Simulation summary

Task: estimate the r2SCAN+rVV10 result for tetrakis(tert-butoxo)hafnium adsorbed on a full inhibitor layer of acetic acid (bound by AcOH → C2H3O2* + ½ H2; 6.7 per nm²), less one molecule per cell, on Cu(111) (clean surface) (1.48 nm² supercell) (remark: not checked against measurements).
Answer: molecular adsorption energy (negative if bound) -0.83 eV

Q: What does ωB97M-V//ωB97X-D3(BJ) give for the gas-phase dissociation Fe(CO)3(CNMe) → Fe(CO)2(CNMe) + CO (CNMe: methyl isocyanide) (remark: not checked against measurements; a ground state's spin is unsure)?
A: The ΔE<sub>diss</sub>(0 K) is 1.31 eV.

Q: What does r²SCAN give for interstitial H (charge 0; as H on metal; nearest metals Ga at 1.8 Å, In at 2.0 Å, Zn at 2.4 Å, In at 2.5 Å and Ga at 2.8 Å) in amorphous indium gallium zinc oxide with an atomic ratio of In:Ga:Zn = 3:2:1 (remark: not checked against measurements; a learned potential made the glass; the structure isn't a minimum in HSE06; this form is never the stable one in HSE06)?
A: The unpaired-spin participation ratio relative to the cell size (about 170 atoms) is 0.079.

Task: estimate the LDA on r2SCAN+rVV10 geometries result for a zero-bias (short-circuit) wurtzite AlN(0001) capacitor with two SrO-terminated SrNbO<sub>3</sub>(001) contacts (8 cation layers thick, cubic perovskite SrNbO<sub>3</sub> strained to match the film, single domain with abrupt interfaces) (remark: not checked against measurements; the electrode is strained by up to 5.7%; an electrode reconstructed; sensitive to spin).
Answer: electric field across the film thickness (negative when opposing the polarisation) -17.0 MV/cm

Q: What does rev-vdW-DF2 give for the reaction Ti(CH3)2Cp2* → Ti(CH2)(CH3)Cp2* + H* on Si-terminated C49-TiSi2(021) (axes a < c < b) (remark: this method missed its lab check)?
A: The E<sub>a</sub> from the adsorbed reactant is 1.24 eV and the E<sub>a</sub>,app (from the gas-phase reactant) is -0.02 eV.

Q: What does RPBE + dilute-defect thermodynamics give for a vanadium-on-Al antisite defect in vanadium trialuminide (Al<sub>3</sub>V) (I4/mmm, #139) (Al site, Wyckoff position 4d, Al3Ti-type (D0_22)) (remark: not checked against measurements; it's magnetic in only some functionals)?
A: The E<sub>f</sub>,eff (low T, stoichiometric composition) is 1.50 eV.

Task: estimate the PBE0-D3(BJ)//ωB97X-D3(BJ) result for the exchange reaction Co(CH₂CHCH₂)(CO)₃(g) + AlCl₃(g) → CoCl(CO)₃(g) + Al(CH₂CHCH₂)Cl₂(g) (remark: not checked against measurements).
Answer: ΔH<sub>r</sub>(T = 298 K) 66.7 kJ mol⁻¹

Q: What does ωB97X-D3(BJ) give for gaseous IrMeF⁻ (singlet, rearranged, anion of: fluoro(methyl)iridium) (remark: a ground state's spin is unsure)?
A: The r(Ir-C) is 1.825 Å and the r(Ir-F) is 2.024 Å.

Q: What does r²SCAN give for an O atom (bonded to 2 Ga and 1 Zn; 2.48 Å from the defect) at interstitial H (charge -1; as a hydroxyl; nearest metals Ga at 2.3 Å, In at 2.4 Å, Ga at 2.4 Å, Ga at 2.6 Å and In at 3.0 Å) in glassy InGaZnO<sub>4</sub> (remark: such values missed their lab check; a learned potential made the glass; metals trap two of the electrons, and in HSE06 such forms are almost never as stable as charge +1; includes a lasting rearrangement of the glass; the sign means little, as η is near 1)?
A: The nuclear quadrupole coupling constant C_Q of ¹⁷O is -4.03 MHz and the electric field gradient asymmetry parameter is 0.94.

Q: What does HSE06-D3(BJ)//r2SCAN+rVV10 give for the reaction BH3(g) → BH2* + H* (dissociative adsorption) at two top atoms that surface each other across a trough (bare Si and bare Si) on H-covered Si(110) surface, apart from the reacting sites (1.25 nm² surface cell) (remark: not checked against measurements)?
A: The energy change on going from the separated reactants to the product is -2.20 eV.

Task: estimate the transition-state theory on rev-vdW-DF2//r2SCAN+rVV10 result for the etch step *Hf + *OH + HCl(g) → *Hf-Cl + H2O(g) (HCl turning OH into H2O; once the site has reacted with 1 HCl) on bare amorphous HfO<sub>2</sub> surface (1.19 nm² surface cell) (remark: not checked against measurements; a barrierless path may exist; one patch of a glass that a learned potential made; the products lie above the transition state).
Answer: log10 of the rate of passing over the activation barrier in s⁻¹ per available site, gas reactant at 1 Torr, 25 °C 2.6, log10 of the rate of passing over the activation barrier in s⁻¹ per available site, gas reactant at 1 Torr, 250 °C 2.6, log10 of the rate of passing over the activation barrier in s⁻¹ per available site, gas reactant at 1 Torr, 600 °C 2.7, log10 of the unimolecular rate constant in s⁻¹ at 25 °C, adsorbed state to transition state 6.3, log10 of the unimolecular rate constant in s⁻¹ at 250 °C, adsorbed state to transition state 8.6 and log10 of the unimolecular rate constant in s⁻¹ at 600 °C, adsorbed state to transition state 9.8

Q: What does B2GP-PLYP-D3(BJ)//ωB97X-D3(BJ) give for the electron-attachment-induced fragmentation of vapor-phase TaCl<sub>3</sub>Br<sub>2</sub> into TaCl<sub>3</sub>Br⁻ and neutral Br (remark: not checked against measurements; a ground state's spin is unsure)?
A: The E<sub>th</sub> (thermochemical, 0 K) is 1.29 eV.

Q: What does r²SCAN give for gadolinium-doped wurtzite Ga<sub>0.75</sub>Sc<sub>0.25</sub>N (16.7% of cation sites) (unstressed, one Ga<sub>28</sub>Sc<sub>12</sub>Gd<sub>8</sub>N<sub>48</sub> SQS, uniform polarity inversion across the flat-layer hexagonal state) (remark: the same calculation in r2SCAN+rVV10 missed its lab check; real films switch at far lower fields)?
A: The E<sub>c</sub> (intrinsic, max. path slope, forward) is 17.8 MV/cm and the backward intrinsic coercive field (maximum-slope estimate from the switching path) is 19.1 MV/cm.

Task: estimate the rev-vdW-DF2 result for substitutional Cu at the Ta site 1.3 Å below the Al-terminated Al<sub>3</sub>Ta(110) surface (Cu does not stay on-site when relaxed).
Answer: Cu height above the topmost atoms of the clean surface -0.20 Å, off-center displacement of Cu 1.06 Å, d<sub>min</sub>(Cu–Al) 2.60 Å, Bader effective charge of Cu -0.74 e and largest shift in a host atom's position 0.18 Å

Task: estimate the r2SCAN-D4//ωB97X-D3(BJ) result for the gas-phase dissociative electron attachment e⁻ + InMe(OSiMe3) → In(OSiMe3) + CH3⁻ (remark: not checked against measurements).
Answer: E<sub>th</sub> (thermochemical, 0 K) 0.67 eV

Task: estimate the r2SCAN+rVV10 result for SiH4 adsorbed on bare GaAs(110) (coverage 0.74 per nm², intact) (remark: this method missed its lab check).
Answer: electronic adsorption energy ΔE<sub>ads</sub>, exothermic negative -0.35 eV

Q: What does r²SCAN give for an O atom (bonded to 2 Ga and 2 Zn; 3.26 Å from the defect) at interstitial H (charge -1; as a hydroxyl; nearest metals Ga at 2.3 Å, Zn at 2.4 Å, Zn at 2.7 Å, Zn at 2.8 Å and In at 3.0 Å) in amorphous In-Ga-Zn oxide (In:Ga:Zn = 1:3:6) (remark: such values missed their lab check; a learned potential made the glass; metals trap two of the electrons, and in HSE06 such forms are almost never as stable as charge +1)?
A: The nuclear quadrupole coupling constant C_Q of ¹⁷O is -2.60 MHz and the electric field gradient asymmetry parameter is 0.44.

Q: What does RPBE on rescaled r2SCAN geometries give for a free-standing 0.67 nm thick (110) film of W (Im-3m) (3 atomic layers, with 7 Cl atoms/nm² adsorbed in an ordered layer on the top face)?
A: The DOS(E<sub>F</sub>) normalised by the number of atoms in the conductor is 0.845 states/(eV atom).

Task: estimate the B3LYP-D4/C-PCM result for the third transition state in the aqueous cleavage of the Ge-H bond of Ge(OH)3-H by F⁻ (3 further explicit waters, etchant at 1 mol/L, associative path; at this point: 2 H transfers).
Answer: Ge–H distance to the leaving group 4.333 Å and imag. freq. (abs. value) 1071 cm⁻¹

Q: What does PBE0-D3(BJ)//ωB97X-D3(BJ) give for the reactant complex of the gas-phase reaction Ru(EtCp)(dmpd) + C6H5OH → Ru(OC6H5)(dmpd) + EtCpH (singlet; second reactant: a molecular model of a phenolic hydroxyl; surface modeled: an oxidised carbon mask, or a resist; EtCpH: 1-ethylcyclopentadiene, dmpd: 2,4-dimethylpentadienyl) (remark: not checked against measurements)?
A: The enthalpy change from the free reactants at 298 K is -38.4 kJ mol⁻¹.

Task: estimate the a collision-limit estimate on ωB97M(2)//PBE0-D3(BJ) with Lindemann falloff result for the gas-phase reaction SiCl2I2 → SiCl2I + I (remark: not checked against measurements).
Answer: log10(k<sub>max</sub> / s⁻¹) at 300 °C in 100 Pa N<sub>2</sub>, with k<sub>max</sub> an upper bound on the rate constant -11.2

Task: estimate the transition-state theory on r2SCAN+rVV10 result for the reaction thiophene → C4H4S* (with its ring open) on bare Ru(0001) (1.01 nm² cell, gas at 10 Pa) (remark: this method missed its lab check on sticking probabilities).
Answer: lg(r<sub>net</sub> / s⁻¹) per site, competing pathways excluded, T = 150 °C 4.4, lg(r<sub>net</sub> / s⁻¹) per site, competing pathways excluded, T = 250 °C 4.4, lg(r<sub>net</sub> / s⁻¹) per site, competing pathways excluded, T = 350 °C 4.4 and lg(r<sub>net</sub> / s⁻¹) per site, competing pathways excluded, T = 450 °C 4.3

Task: estimate the scalar-relativistic ωB97M-V result for an isolated neutral Fe–Kr atom pair (lowest-energy state found, with respect to the isolated atoms) (remark: not checked against measurements).
Answer: two-body interaction energy at 0.6 Å separation 860.2 eV, two-body interaction energy at 0.7 Å separation 506.4 eV, two-body interaction energy at 0.8 Å separation 302.0 eV, two-body interaction energy at 0.9 Å separation 181.3 eV, two-body interaction energy at 1 Å separation 114.3 eV and two-body interaction energy at 1.1 Å separation 73.22 eV

Q: What does rev-vdW-DF2 give for BBr<sub>2</sub> on Mo(321) (remark: some starts fell apart, so it may be short-lived)?
A: The minimum bond length from adsorbed-species bromine to surface molybdenum is 2.71 Å, the minimum bond length from adsorbed-species boron to surface molybdenum is 2.21 Å and the largest Br-B bond length inside the adsorbate is 2.09 Å.

Task: estimate the LAK on r2SCAN geometries result for an O atom (of a hydroxyl; neighbours Zn at 2.03 Å (which has 5 O), In at 2.11 Å (6 O), Zn at 2.23 Å (6 O); H at 0.967 Å; 0.97 Å from the defect) at interstitial H (charge +1; as a hydroxyl; nearest metals Zn at 2.4 Å, In at 2.4 Å, Zn at 2.5 Å, Zn at 2.7 Å and Zn at 2.7 Å) in amorphous indium gallium zinc oxide with an atomic ratio of In:Ga:Zn = 1:3:2 (remark: such values missed their lab check; a learned potential made the glass).
Answer: nuclear quadrupole coupling constant C_Q of ¹⁷O -6.99 MHz and electric field gradient asymmetry parameter 0.63

Q: What does RPBE on r2SCAN+rVV10 geometries give for one Ag atom on free-standing single-layer 1H-MoS<sub>2</sub> with 3 vacant S columns around one ring (remark: not checked against measurements; assumes that the spin changes freely)?
A: The through-sheet diffusion barrier from where the atom lands is 2.99 eV.

Task: estimate the r2SCAN+rVV10 result for one W atom on free-standing graphene with a six-atom hole (one ring) whose 6 rim atoms each carry one F (where it lands, in a periodic sheet of 72 atoms).
Answer: WF, atom side 4.15 eV

Q: What does LAK on r2SCAN geometries give for the 3C polytype of SiC (F-43m) in which tellurium substitutes for 1.56% of the carbon atoms (7.6×10²⁰ dopants per cm³) (non-SOC calculation, ordered array of neutral impurities, host at its undoped r2SCAN lattice constants) (remark: not checked against measurements)?
A: The Fermi energy measured from the bottom of the conduction band in the dopant-free host with as many added electrons and a uniform neutralizing background is 0.631 eV.

Q: What does r2SCAN-D4//ωB97X-D3(BJ) give for the gas-phase dissociative electron attachment e⁻ + Mo(PhEt)(CO)2 → Mo(CO)2⁻ + PhEt (PhEt: ethylbenzene) (remark: not checked against measurements)?
A: The E<sub>th</sub> (thermochemical, 0 K) is 1.55 eV.

Q: What does PBEsol (partly with r2SCAN force constants) + T-matrix and Boltzmann transport give for an interstitial Li atom in wurtzite zinc monoxide (P6<sub>3</sub>mc, #186) (defects of charge +1 at 1 × 10²⁰ cm⁻³, no scattering by free electrons or holes) (remark: the same calculation in r2SCAN missed its lab check on dopants that give free carriers; the defect's scattering is probably a little low; the longest shear waves are probably too slow)?
A: The mean phonon scattering rate at 0.5 THz due solely to defect-induced IFC changes is 0.013 ns⁻¹ and the mean phonon scattering rate at 1 THz due solely to defect-induced IFC changes is 0.23 ns⁻¹.

Q: What does r2SCAN+rVV10 with HSE06 band edges give for an interstitial H atom in 2H-tungsten(IV) sulfide (P6<sub>3</sub>/mmc, #194) (optimal growth conditions for doping, H at -0.71 eV on a chemical-potential scale where the pure element is 0) (remark: not checked against measurements)?
A: The defect formation energy of the +1 charge state for E<sub>F</sub> at the valence band edge is 1.57 eV, the defect formation energy of the 0 charge state for E<sub>F</sub> at the valence band edge is 2.56 eV, the defect formation energy of the -1 charge state for E<sub>F</sub> at the valence band edge is 3.74 eV and the formation energy ΔE<sub>f</sub> with the Fermi level at the center of the bandgap is 2.36 eV.

Task: estimate the RPBE + a Boltzmann size-effect model result for Au<sub>2</sub>TiAl intermetallic (Fm-3m, #225) ((001) surface orientation, in-plane transport direction orthogonal to [110], no grain boundaries, purely diffuse surface scattering) (remark: not checked against measurements; its bulk resistivity comes from a calculation that missed its lab check; the lattice has imaginary phonons at 295 K in one or more functionals).
Answer: 295 K resistivity of a square nanowire, 5 nm × 5 nm cross-section 77.4 μΩ-cm, 295 K resistivity of a square nanowire, 10 nm × 10 nm cross-section 63.4 μΩ-cm and 295 K resistivity of a square nanowire, 20 nm × 20 nm cross-section 57.1 μΩ-cm